Simulation summary

Q: What does PBEsol give for the band of the O-H stretch of OH bonded to Si (one mode per cell) at the reacting site before the step O-H* + O-Hf(OH)3* → (O)2Hf(OH)2* + H2O (earlier: HfCl4 binds at O-H and loses Cl as HCl, then H2O replaces the grafted group's Cl with OH, releasing HCl (three times)) on a-SiO2 with 4.1 surface OH sites per nm² (1.5 nm² per periodic cell) (remark: one small patch, and a learned potential made the glass)?
A: The mean length of the stretching bonds is 0.971 Å.